{"formula": "Rh2BiAsS2", "sg": "P21", "xc": "HSE06", "theoretical band gap [eV]": 1.11}
{"formula": "HfNb2Pd15Si3", "sg": "Cmmm, #65", "case": "ε_[010] = -1.6%, uniaxial", "xc": "HSE06", "theoretical band gap [eV]": 0.00}
{"formula": "Li3AcBi2", "sg": "P-3m1, #164", "xc": "N12-SX", "theoretical band gap [eV]": 0.30}
{"formula": "Nb2Si3C5", "sg": "I-4m2", "xc": "HSE06", "theoretical band gap [eV]": 0.00}
{"formula": "CTe2", "sg": "Pbcn, #60", "case": "external pressure of 1.5 GPa", "xc": "evGW0@r2SCAN", "theoretical band gap [eV]": 1.22}
{"formula": "AuAg2Bi4", "sg": "C2/m, #12", "case": "using the AuAg2Sn4 cell parameters", "xc": "HSE12s", "theoretical band gap [eV]": 0.00}
{"formula": "YFeCd5", "sg": "P4/mmm", "case": "-1.6% biaxial strain in the (110) plane", "xc": "PBEsol+DMFT", "remark": "not the ground state", "theoretical band gap [eV]": 0.00}
{"formula": "SrNiSO6", "sg": "P312", "case": "-0.5% biaxial strain in the (0001) plane", "xc": "PBEsol+DMFT", "theoretical band gap [eV]": 1.78}